DFT results

When a near-interface V_Ga at HfO2/GaN(0001) (interface 1 between Ga-polar GaN (0001) and HfO2, 6.1 Å into the GaN, site with 4 N bonds, εF at VBM of GaN, α-Ga reference) is calculated with HISS (remark: one site in one model; a broken-symmetry spin state; a hybrid's energy for a metal is a doubtful reference; not checked against measurements), the formation energy (charge +1) is 6.73 eV.
We ran r²SCAN+rVV10 on one Se atom on free-standing monolayer h-BN with a four-atom hole (one N and its three neighbours) whose 6 rim atoms are replaced by O (position: landing site) and found that its computed gap between the filled and empty levels at Γ (in a periodic sheet of 68 atoms) is 1.04 eV.
When a cluster of 4 rhenium atoms on a silanized, (101)-oriented α-cristobalite SiO2 substrate with 2.4 trimethylsilyloxy and 2.4 OH groups per square nanometre is calculated with r²SCAN+rVV10 (remark: this method missed its lab check; reactions weren't searched for, so a lower one may exist), the energy of a form that breaks surface bonds, relative to the lowest intact form is -4.94 eV.
When an O atom (bonded to 2 In and 1 Zn; 2.74 Å from the defect) at an O vacancy (charge +2; the missing O was bonded to 2 Ga and 1 Zn; nearest metals Zn at 2.1 Å, Ga at 2.4 Å, Zn at 2.9 Å, Ga at 2.9 Å and In at 3.1 Å) in amorphous InGaZnO4 is calculated with HSE06 on r²SCAN geometries (remark: such values missed their lab check; a learned potential made the glass), the quadrupole coupling C_Q of ¹⁷O is 5.87 MHz.
When Cu_{Zn}–N_{O} in wurtzite ZnO (P6_3mc, no. 186) (charge-state-specific ground-state geometry) is calculated with DD-r²SCAN (remark: not checked against measurements), the lowest principal value of the elastic dipole (positive if it expands the crystal) (charge -1, Fermi level at the valence band top) is -0.3 eV, the middle principal value of the elastic dipole (positive if it expands the crystal) (charge -1, Fermi level at the valence band top) is 0.8 eV and the highest principal value of the elastic dipole (positive if it expands the crystal) (charge -1, Fermi level at the valence band top) is 0.8 eV.
When an O dangling bond (one Al back-bond) near the a-Al2O3/1L-MoS2 interface (0.9 Å into the amorphous Al2O3 from interface 2, total charge 0, reaction: O-H → bare O + H on a nearby anion) is calculated with RPBE + transition-state theory with a kT/h prefactor (remark: one path at one site in one model; a route with other bond changes is lower; not checked against measurements), the log10 of the zero-point-corrected forward rate per second (at 125 °C) is -24.6, the log10 of the zero-point-corrected forward rate per second (at 400 °C) is -9.1, the log10 of the zero-point-corrected reverse rate per second (at 125 °C) is 10.8 and the log10 of the zero-point-corrected reverse rate per second (at 400 °C) is 11.9.
When the removal of one surface atom as Ta(g) on initially bare Ta(110), after adsorbing 3.3 Cl per nm² (0.92 nm² cell) is calculated with r²SCAN+rVV10 (remark: not checked against measurements; an upper bound), the removal energy (at the easiest site found, with any ligands taken from the surface) is 10.09 eV.
When B on Al's site next to interstitial N in wurtzite AlN (P63mc) (charge +2, Cs symmetry) is calculated with r2SCAN meta-GGA, the mean distance from B to 3 N neighbours (for the defect's B) is 1.461 Å, the mean distance from N to 2 N neighbours (for the defect's N) is 1.420 Å and the net spin moment is 1 μB.
We ran r2SCAN meta-GGA on a Zn atom (neighbours O at 1.87, 1.93 and 2.15 Å; H at 1.54 Å; nearest metal Zn at 2.83 Å; 1.54 Å from the defect) at an O vacancy with one H 3.6 Å away (charge -1; as H on metal; the missing O was bonded to 1 In and 3 Zn; the metals nearest to the vacant site are In at 2.0 Å, Zn at 2.1 Å, In at 2.4 Å, In at 2.6 Å and Zn at 3.1 Å) in indium zinc oxide (amorphous, 1 In per 1 Zn) (remark: not checked against measurements; a learned potential made the glass; it may ionize in a larger cell; metals trap two of the electrons, and in HSE06 such forms are almost never as stable as charge +1; without the cell's charged background, about 0.2 eV higher per unit of positive charge; with the core hole its sign may differ) and found that its initial-state Zn 1s binding-energy shift (relative to its element's mean in the defect-free film) is 0.60 eV and its initial-state Zn 1s binding-energy shift (relative to the same atom without the defect) is 0.45 eV.
We ran ωB97X-D3(BJ) on the reactant complex of the gas-phase abstraction Mo((CH3)3CN)2(N(CH3)2)2 + OH → Mo(CH3C(CH2)(CH3)N)((CH3)3CN)(N(CH3)2)2 + H2O (2S+1 = 2) and found that its entropy at 298 K and 1 bar relative to the separated reactants is -151.9 J/(mol K), its Mo-O distance (additional bond between the two reactants) is 1.98 Å, its Mo-O Mayer bond order (additional bond between the two reactants) is 0.90, its total Hirshfeld charge on the first reactant's atoms is 0.28 e and its net spin population on the first reactant's atoms is 0.98.
We ran r²SCAN with a full core hole on an O atom (neighbours Ga at 1.96 Å (which has 4 O), Ga at 1.97 Å (4 O), In at 2.18 Å (5 O), In at 2.38 Å (6 O); 2.25 Å from the defect) at an O vacancy (charge +2; the missing O was bonded to 1 In and 2 Ga; nearest metals Ga at 2.1 Å, In at 2.3 Å, Ga at 3.1 Å, Ga at 3.5 Å and In at 3.6 Å) in amorphous In-Ga oxide (In:Ga = 1:5) (remark: such values missed their lab check; a learned potential made the glass) and found that its shift of the onset of the O K-edge absorption (relative to the same atom without the defect) is 0.40 eV and its shift of the centroid of the O K-edge absorption (relative to the same atom without the defect) is 0.02 eV.
When a Zn vacancy with added H near the interface of amorphous Al2O3 on ZnO(11-20) (within ZnO, 2.3 Å from interface no. 1) is calculated with HISS (remark: one site in one model; the defect moves or rebonds away from this site; not checked against measurements), the binding energy (positive if bound) relative to a free H atom (charge +2 before and after) is 4.94 eV and the binding energy (positive if bound) relative to a free H atom (Fermi level at the VBM of ZnO) is 5.17 eV.
When an added Ge atom in RuSi (Pm-3m) (having taken the site of one Si, which it pushed off) is calculated with r2SCAN meta-GGA, the magnetic moment of Ge is 0 μB, the relaxation volume is 27.1 Å³, the shortest Ge-Ru distance is 2.58 Å and the shortest Ge-Si distance is 2.73 Å.
When Mg_{B}–H_{i} in BN (F-43m, no. 216) (charge +1, spin 1/2, about Cs symmetry, nucleus: N with 4 B at 1.55 to 1.57 Å, 2.36 Å from the atom with the most spin) is calculated with HSE06 hybrid DFT (remark: probably depends on the cell's size), the isotropic ¹⁴N hyperfine coupling a is 3.87 MHz, the axial ¹⁴N hyperfine coupling b (A∥ = a + 2b) is 3.87 MHz, the quadrupole coupling eQVzz/h of ¹⁴N is 0.52 MHz, the field-gradient asymmetry η is 0.28, the net spin on the atom (in its Voronoi cell) is 0.060 electrons and the net s spin on the atom (in its PAW sphere) is 0.002 electrons.
When the formation of Al(CH3CH(CH2)CH3)* and F* from Al(CH3CH(CH2)CH3)F* on the Al-terminated (10-11) facet of Ni2Al3 is calculated with r²SCAN+rVV10//rev-vdW-DF2 (remark: the same calculation in rev-vdW-DF2 missed its lab check), the activation barrier from the adsorbed reactant is 0.54 eV.
When a W_{Ge} center in rutile GeO2 (P4_2/mnm, no. 136) (charge state +1, 1 unpaired electron, free-carrier scattering neglected, defect concentration 1×10²⁰ cm⁻³, directionally averaged) is calculated with PBEsol (partly with r²SCAN force constants) + T-matrix and Boltzmann transport (remark: the same calculation in r2SCAN missed its lab check on dopants that give free carriers; the defect's scattering is probably a little low; leaves out scattering by the defect's spin or reorientation), the lattice thermal conductivity at 300 K (with only the defect's force-constant change) is 42.0 W/(m K).
When the gas-phase metathesis of Hf(CH3O)4 with SiH3N(CH3)2 to form Hf(N(CH3)2)(CH3O)3 and SiH3OCH3 is calculated with ωB97X-D3(BJ), the Hf-O distance (reacting bond in the first reactant) is 1.93 Å, the Hf-O Mayer bond order (reacting bond in the first reactant) is 0.98, the Hirshfeld charge on the Hf in the first reactant is 0.88 e, the Si-N distance (reacting bond in the second reactant) is 1.72 Å, the Si-N Mayer bond order (reacting bond in the second reactant) is 1.11 and the Hirshfeld charge on the Si in the second reactant is 0.34 e.
We ran r²SCAN+rVV10 on a cell of 16 CaO formula units in the NaCl structure with 8 Ba substituting for Ca (SG P1, 1 SQS cell, unstressed) (remark: not checked against measurements) and found that its mean bond length of Ba is 2.668 Å, its shortest bond of Ba is 2.550 Å, its effective coordination number of Ba is 5.7, its largest displacement of Ba from its ideal site is 0.26 Å, its mean bond length of Ca is 2.429 Å and its shortest bond of Ca is 2.293 Å.
When C_{O}–Mg_{Hf} in m-HfO2 (charge -1, spin 1/2, on the O site with 3 Hf at a mean 2.08 Å, about C1 symmetry, nucleus: Mg with 6 O at 2.10 to 2.30 Å and 1 C at 2.34 Å, part of the defect, 2.34 Å from the atom with the most spin) is calculated with r²SCAN on HSE06 geometries (remark: this charge is never the stable one), the quadrupole coupling eQVzz/h of ²⁵Mg is 4.08 MHz and the net spin on the atom (in its Voronoi cell) is 0.010 electrons.
When B_{Si}–Cr_{i} in c-Si (net spin moment: 4 μB for charge +1, 5 μB for charge 0) is calculated with r2SCAN meta-GGA (remark: one charge would lose its carrier to a band; such barriers missed their lab check, and real ones can be far lower), the classical capture barrier from the configuration-coordinate curves (hole capture at charge 0) is 0.04 eV and the Marcus capture barrier (hole capture at charge 0) is 0.04 eV.
We ran transition-state theory on r²SCAN+rVV10 on an isolated tungsten adatom on the (111) surface of silver subjected to 1.5% tensile biaxial strain (remark: not checked against measurements; only a scale, as the barrier is under 3 kT) and found that its rate per path of hopping in the easiest direction (25 °C) is 2.7e+11 s⁻¹, its rate per path of hopping in the easiest direction (100 °C) is 3.5e+11 s⁻¹, its rate per path of hopping in the easiest direction (250 °C) is 4.8e+11 s⁻¹ and its rate per path of hopping in the easiest direction (400 °C) is 5.8e+11 s⁻¹.
We ran r²SCAN on r²SCAN+rVV10 geometries on intact adsorbed SF6 on clean m-ZrO2(-111) (surface concentration Γ = 0.75 nm⁻²) and found that its shift of the vacuum level by the adsorbate (relative to the adsorbate-free surface) is -0.31 eV.
We ran DFT (PBEsol) on the band of the Mo-B stretch of B bonded to two Cl and three Mo (mixed with the B-Cl stretch of Cl bonded to B and two Mo; one mode per cell) at the reacting site after the step BCl3 → BCl2* + Cl* on bare (110)-oriented Mo (1.1 nm² surface cell) (remark: the product may have lower forms) and found that its mean length of the stretching bonds is 2.380 Å.
We ran r²SCAN molecular dynamics on the Si knock-on in Si2N2O (sinoite structure, c < b < a, PKA bonded to 3 N and 1 O, 200-atom cell, 0 K, recoil along [0.4 -1 0.14], 32° from the nearest bond direction, impact parameter 0.5 Å to the Si atom 3.0 Å ahead, single trajectory at E_PKA = 56.3 eV) and found that its potential energy over the perfect crystal's (at 3.44 fs) is 10.31 eV, its potential energy over the perfect crystal's (at 5.24 fs) is 15.44 eV, its potential energy over the perfect crystal's (at 7.24 fs) is 15.67 eV, its potential energy over the perfect crystal's (at 11.14 fs) is 25.10 eV, its potential energy over the perfect crystal's (at 17.09 fs) is 29.82 eV and its potential energy over the perfect crystal's (at 24.18 fs) is 31.78 eV.